Simulation summary

half-Heusler TaCoSn, titanium-for-tantalum substitution (Ti_Ta), substitution level 1/8 by GGA-PBEsol (remark: doubtful) -> net μ_spin per cell 0.283 μB, maximum spin magnetic moment on a single atom 0.038 μB
Fe5PtPd4 (P4/mmm), (101) surface, 10.6 Å film by HISS (remark: doubtful: it includes the strain energy of another functional's geometry) -> specific surface energy 1.68 J m-2
SrCa5Zn6 (Cmmm), (010) surface, 7.8 Å film by r²SCAN+SOC -> E_vac − EF 3.15 eV
Cd6Zn2SSe7 (P3m1), neutral S interstitial, 48-atom cell by r²SCAN -> maximum atomic displacement in the host lattice 1.060 angstrom